Calculated properties

LaCuSe2 (space group P21/c) by r2SCAN => mean Bader basin volume (La) 21.4 Å³, mean Bader basin volume (Cu) 14.4 Å³, mean Bader basin volume (Se) 28.9 Å³
rhombohedral KGdSeS (space group #160) by r2SCAN+rVV10 shifted to the HSE06 gap => refractive index at long wavelengths 2.25, electronic permittivity 5.05, refractive index at 589 nm 2.38, birefringence at long wavelengths 0.124, birefringence at 589 nm 0.170, Abbe number 12
PdSeO3 (space group C2/m) by r2SCAN+rVV10 => hole density of states mass 4.7 m_e, effective density of valence states at 300 K 2.6e+20 per cm³, distance to the next valence band 0.50 eV
monoclinic CuAsF5 (space group #15) by r2SCAN+rVV10 => shear modulus 14.5 GPa, Young's modulus 37.2 GPa, Poisson ratio 0.28, density 4.25 g/cm³, hydrostatic bulk modulus 25.0 GPa, universal anisotropy index 4.4